Within rev-vdW-DF2//r2SCAN+rVV10, the reaction Ru(tmm)(CO)3 → Ru(CO)3* + tmm* (Ru(tmm)(CO)3 = tricarbonyl(trimethylenemethane)ruthenium) at a full inhibitor layer of p-toluidine (bound by toluidine → C7H8N* + ½ H2; 4.0 per nm²), less one molecule per cell, on bare Cu(111) (1.48 nm² cell) (remark: not checked against measurements; from a constrained structure, not a true saddle; the inhibitors move aside, over an unknown barrier; the top may be a constrained point on the way into the layer) is found to have an ETS relative to the separated reactants of 0.52 eV, an activation energy Ea referenced to the adsorbed state of 1.06 eV and a change in transition-state energy due to the inhibitor (inhibited − uninhibited, most favorable site on each) of 0.52 eV.

Within rev-vdW-DF2//r2SCAN+rVV10, the reaction [C4H9S]* + SiH2(NEt2)2 → NEt2* + [C4H9S]SiH2(NEt2) (SiH2(NEt2)2 = bis(diethylamino)silane) at a full inhibitor layer of butanethiol (bound by BuSH → C4H9S* + ½ H2; 5.7 per nm²), less one molecule per cell, on clean Ru(0001) (simulation cell cross-section 1.57 nm²) (remark: not checked against measurements; from a constrained structure, not a true saddle) is found to have an ETS relative to the separated reactants of 3.03 eV and an activation energy Ea referenced to the adsorbed state of 3.62 eV.

Within rev-vdW-DF2//r2SCAN+rVV10, the reaction Ru(tmm)(CO)3 → Ru(tmm)(CO)2* + CO* (Ru(tmm)(CO)3 = tricarbonyl(trimethylenemethane)ruthenium) at a full inhibitor layer of benzoic acid (bound by PhCOOH → C7H5O2* + ½ H2; 5.6 per nm²), less one molecule per cell, on pristine (100) surface of TiN (simulation cell cross-section 1.78 nm²) (remark: not checked against measurements; from a constrained structure, not a true saddle; other bonds change too) is found to have an ETS relative to the separated reactants of 4.07 eV, an activation energy Ea referenced to the adsorbed state of 4.39 eV and a change in transition-state energy due to the inhibitor (inhibited − uninhibited, most favorable site on each) of 4.36 eV.

The reaction O-H* + Ru(EtCp)2 → O-Ru(EtCp)* + EtCpH (Ru(EtCp)2 = bis(ethylcyclopentadienyl)ruthenium) at a full inhibitor layer of (dimethylamino)trimethylsilane (bound by SiMe3(NMe2) + H* → SiC3H9* + C2H7N; 3.1 per nm²) on surface-hydroxylated (1̄11)-oriented monoclinic HfO₂ carrying 2.3 terminally bound and 2.3 bridged OH per nm² (simulation cell cross-section 1.31 nm²) was studied in optB88-vdW//r2SCAN+rVV10 (remark: not checked against measurements; from a constrained structure, not a true saddle), where its ETS relative to the separated reactants equals 5.41 eV and its change in transition-state energy due to the inhibitor (inhibited − uninhibited, most favorable site on each) equals 4.67 eV.

The reaction MoCl5 → MoCl4* + Cl* at a full inhibitor layer of 1-octanethiol (bound by OctSH → C8H17S* + ½ H2; 6.1 per nm²) on clean W(110) (simulation cell cross-section 1.48 nm²) was studied in rev-vdW-DF2//r2SCAN+rVV10 (remark: not checked against measurements; the top may be a constrained point on the way into the layer), where its ETS relative to the separated reactants equals 4.55 eV and its change in transition-state energy due to the inhibitor (inhibited − uninhibited, most favorable site on each) equals 10.69 eV.

Within rev-vdW-DF2//r2SCAN+rVV10, the reaction O-H* + Ru(tmm)(CO)3 → O-Ru(CO)3(tmm·H)* (Ru(tmm)(CO)3 = tricarbonyl(trimethylenemethane)ruthenium) at a full inhibitor layer of (tert-butyl)(dimethylamino)dimethylsilane (bound by SiMe2(tBu)(NMe2) + H* → SiC6H15* + C2H7N; 0.7 per nm²) on methylated amorphous SiO2 (a model of SiOCH), with 2.8 Si-CH3 and 1.4 OH per nm² (1.45 nm² cell) (remark: not checked against measurements; one patch of a glass that a learned potential made; the slab may have a lower form) is found to have an ETS relative to the separated reactants of 1.31 eV, an activation energy Ea referenced to the adsorbed state of 1.83 eV, a change in transition-state energy due to the inhibitor (inhibited − uninhibited, most favorable site on each) of 0.85 eV and an energy of the adsorbed products relative to the separated reactants of 0.44 eV.

Within HSE06-D3(BJ)//r2SCAN+rVV10, the reaction Ru(EtCp)2 → C14H17Ru* + H* (by C-H scission; Ru(EtCp)2 = bis(ethylcyclopentadienyl)ruthenium) at a full inhibitor layer of pyridine (bound by pyridine → C5H4N* + H*; 2.0 per nm²) on amorphous MoO₃ with 4.1 OH/nm² (model of the native oxide on Mo) (simulation cell cross-section 1.46 nm²) (remark: not checked against measurements; a higher saddle may lie on the way; a structure isn't fully relaxed; from a constrained structure, not a true saddle; its electronic state is in doubt; one patch of a glass that a learned potential made) is found to have an ETS relative to the separated reactants of 2.64 eV, an activation energy Ea referenced to the adsorbed state of 3.53 eV and a change in transition-state energy due to the inhibitor (inhibited − uninhibited, most favorable site on each) of 2.65 eV.

The reaction CoCp2 → C10H9Co* + H* (by C-H scission; CoCp2 = bis(cyclopentadienyl)cobalt) on bare Mo(110) (1.12 nm² cell) was studied in RPBE//r2SCAN+rVV10 (remark: r2SCAN+rVV10 missed its lab check on barriers; crowded by its periodic images), where its ETS relative to the separated reactants equals -1.16 eV.